Calculated properties

interstitial O near the SiO2/Si0.5Ge0.5(001) interface, with the Si0.5Ge0.5 strained to Si, 1.7 Å into the Si0.5Ge0.5 from interface 1, 2 Si neighbours at charge 0, 3 Si at charge -2 by TASK (remark: one site in one model; one charge is only metastable; its depth differs with its charge; the same calculation in HSE06 missed its lab check) -> energy of the 0/-1 transition level relative to the valence-band edge of Si0.5Ge0.5 4.74 eV, energy of the 0/-2 transition level relative to the valence-band edge of Si0.5Ge0.5 2.56 eV